Simulation summary

According to MACE-MPA-0 (machine-learned potential), lead metatantalate (PbTa2O6) [No. 162] (remark: without LO-TO splitting) has a highest phonon wavenumber at q = 0 (without LO–TO splitting) of 729 1/cm.
At the PET-OMAD-S (machine-learned potential) level, MgCdBeZnS4 [No. 82] (remark: without LO-TO splitting) shows a highest phonon wavenumber at q = 0 (without LO–TO splitting) of 502 1/cm.
According to MACE-MPA-0 (machine-learned potential), Au8Zn2Sn [No. 12] (remark: without LO-TO splitting) has a highest phonon wavenumber at q = 0 (without LO–TO splitting) of 150 1/cm.
According to SevenNet-0 (machine-learned potential), Mn2RhN [P-6m2] (remark: without LO-TO splitting) has a highest phonon wavenumber at q = 0 (without LO–TO splitting) of 591 1/cm.
According to MACE-MPA-0 (machine-learned potential), Ca5CrSe6 [C2/m] (remark: without LO-TO splitting) has a highest phonon wavenumber at q = 0 (without LO–TO splitting) of 240 1/cm.
According to PBEsol, Ba2CoHgO4 [No. 10] (remark: without LO-TO splitting) has a highest phonon wavenumber at q = 0 (without LO–TO splitting) of 766 1/cm.
According to PET-OMat-S (machine-learned potential), Sc4RuAg3 [No. 123] (remark: without LO-TO splitting) has a highest phonon wavenumber at q = 0 (without LO–TO splitting) of 287 1/cm.
According to rVV10, RhSi4O10 [No. 130] (remark: without LO-TO splitting) has a highest phonon wavenumber at q = 0 (without LO–TO splitting) of 1216 1/cm.